| Crystal | System | Functional | Remark | Energy barrier measured from the isolated adsorbed reactants [eV] |
|---|---|---|---|---|
| Rh(CH₃)(CO)₂* + H* → Rh(CO)₂* + CH₄* step on the (100) surface of Rh | - | rev-vdW-DF2 | this method missed its lab check; the saddle is only one stage's, and another may be higher; DFT didn't follow the whole path | 0.51 |
| the reaction cyclo[CCHCHCHCH]* + O* → cyclo[CCCHCHCH]* + OH* on Ir(100) | - | rev-vdW-DF2 | this method missed its lab check | 1.04 |
| reaction Ru(C2H5)Cp(CO)2* + O* → Ru(CH3CH)Cp(CO)2* + OH* on Ru(0001) precovered with 7.5 O per nm² | 1.59 nm² cell | rev-vdW-DF2 | this method missed its lab check on clean surfaces' barriers; an adsorbed state may be short-lived | 1.52 |